DFT results

AlH3 on W(110) by rev-vdW-DF2 → smallest bond length between Al of the adsorbate and W of the surface 2.67 Å, smallest bond length between H of the adsorbate and W of the surface 1.81 Å, r_max(Al–H), adsorbate-internal bonds 1.83 Å
AlCl3 adsorbed on bare tetragonal W2N(001), of the β-Mo2N type, coverage 0.68 per nm², intact by r²SCAN+rVV10 (remark: the surface is metastable, as it has a lower form; at best metastable, as a reacted form is lower in r2SCAN+rVV10) → shortest Al_ads–W_surf bond distance 2.69 Å, shortest Cl_ads–W_surf bond distance 2.48 Å, largest Δd(Al-Cl) on adsorption 0.317 Å
AlMe3 adsorbed on bare WC(0001), ending in W, molecularly adsorbed at 1.14 per nm² by rev-vdW-DF2 (remark: at best metastable, as a reacted form is lower in r2SCAN+rVV10) → shortest Al_ads–W_surf bond distance 2.73 Å